First-principles data

| crystal | symmetry | method | result |
|---|---|---|---|
| Sr₂YAlS₅ | Cmc2₁ | r²SCAN shifted to the HSE06 gap | refractive index at 589 nm (along a) 2.32; refractive index at 589 nm (along b) 2.28; refractive index at 589 nm (along c) 2.29 |
| Mg₂ScMoO₆ | P1 | r²SCAN+U shifted to the HSE06 gap | refractive index at 589 nm (at 5° from c) 2.16; refractive index at 589 nm (perpendicular to the ac plane) 2.29; refractive index at 589 nm (at 22° from a) 2.38 |
| CeInTe₂ | R3̄m | r²SCAN+rVV10 shifted to the HSE06 gap | refractive index at 589 nm (across c) 3.88; refractive index at 589 nm (along c) 4.05 |
| FrMgAuS₂ | Cmme | r²SCAN+rVV10 shifted to the HSE06 gap | refractive index at 589 nm (along a) 2.32; refractive index at 589 nm (along b) 2.24; refractive index at 589 nm (along c) 2.35 |
| CeNCl | P4/nmm | r²SCAN shifted to the HSE06 gap | refractive index at 589 nm (across c) 3.21; refractive index at 589 nm (along c) 2.90 |
| Rb₂RhS₂ | Immm | r²SCAN+rVV10 shifted to the HSE06 gap | refractive index at 589 nm (along a) 0.27; refractive index at 589 nm (along b) 2.42; refractive index at 589 nm (along c) 2.02 |
| CrVO3 | P1 | r²SCAN+U shifted to the HSE06 gap | refractive index at 589 nm (at 43° from c) 2.47; refractive index at 589 nm (at 35° from a) 2.50; refractive index at 589 nm (at 45° from b) 2.52 |
| SrCaSn | P6̄2m | r²SCAN shifted to the HSE06 gap | refractive index at 589 nm (across c) 3.34; refractive index at 589 nm (along c) 3.97 |